- a-InGaZnO4, O atom (bonded to 1 In and 3 Zn; 2.92 Å from the defect) at an O vacancy (charge 0; the missing O was bonded to 2 Ga and 1 Zn; nearest metals Ga at 1.6 Å, Zn at 1.6 Å, Ga at 1.7 Å, Zn at 3.1 Å and In at 3.3 Å): r2SCAN meta-GGA (remark: not checked against measurements; a learned potential made the glass; with the core hole its sign may differ) initial-state O 1s binding energy relative to the average for oxygen in the defect-free film 0.13 eV, initial-state O 1s core-level binding energy shift relative to the same atom in the defect-free structure 0.08 eV